{"compound": "TiCu3", "space_group": "Fm-3m", "method": "HSE06", "calculated band-gap energy [eV]": 0.00}
{"compound": "LiRa2ReO6", "space_group": "Fm-3m", "method": "DSH", "calculated band-gap energy [eV]": 4.11}
{"compound": "cubic Hf₃Al", "space_group": "Pm3̄n", "method": "AM05", "calculated band-gap energy [eV]": 0.00}
{"compound": "orthorhombic Mg₂MoO₅", "space_group": "Cmcm", "system": "P = 15 GPa", "method": "HSE06", "calculated band-gap energy [eV]": 3.00}
{"compound": "orthorhombic Pt₂Fe₅Pd", "space_group": "Imm2", "system": "using the Mn₂Fe₅Pd cell parameters", "method": "HSE06", "calculated band-gap energy [eV]": 0.00}
{"compound": "Ba2La2Cu2Se3S3", "space_group": "Pm", "system": "+3% biaxial strain in the (001) plane", "method": "HSE06", "calculated band-gap energy [eV]": 1.91}
{"compound": "monoclinic PNO₂F₆", "space_group": "C2/m", "system": "P = 0.5 GPa", "method": "GW (G0W0@r2SCAN)", "calculated band-gap energy [eV]": 9.73}
{"compound": "monoclinic TiSn₂Pt₂Se₁₀", "space_group": "C2/m", "system": "P = 6 GPa", "method": "rev-vdW-DF2", "calculated band-gap energy [eV]": 0.00}
{"compound": "rhombohedral SrCa₃Pt₂Pd", "space_group": "R3̄m", "system": "ordered R3̄m structure with 25% unlike-atom pairs", "method": "HSE06", "calculated band-gap energy [eV]": 0.00}
{"compound": "rhombohedral Pb₃CdTe₄", "space_group": "R3̄m", "method": "HSE12+SOC", "calculated band-gap energy [eV]": 0.55}
{"compound": "orthorhombic Mn₃Co₃Ni₂", "space_group": "Immm", "system": "+3% biaxial (100) strain at constant perpendicular cell length", "method": "HSE12s", "calculated band-gap energy [eV]": 0.00}
{"compound": "orthorhombic Cs₃KPd₂H₄", "space_group": "Amm2", "system": "using the Cs₃RbPd₂H₄ cell parameters", "method": "HSE12", "calculated band-gap energy [eV]": 1.93}
{"compound": "CSe2", "space_group": "P42/mnm", "system": "at 0.5 GPa, started as P42/mnm", "method": "HSE06+D3", "calculated band-gap energy [eV]": 2.97}
{"compound": "orthorhombic C₄H₆I₂N₂Zn", "space_group": "Cmcm", "method": "HSE06+D3", "calculated band-gap energy [eV]": 5.10}
{"compound": "B-tantala", "system": "+0.75% uniaxial strain parallel to [100]", "method": "LDA", "calculated band-gap energy [eV]": 3.02, "experimental value": "unstrained Ta2O5 (phase not stated): band gap 4.0 eV (approximate)"}
{"compound": "trigonal MgCdZn₄O₆", "space_group": "P3", "system": "+1.5% isotropic strain within the (0001) plane", "method": "GW (G0W0@r2SCAN)", "calculated band-gap energy [eV]": 2.52}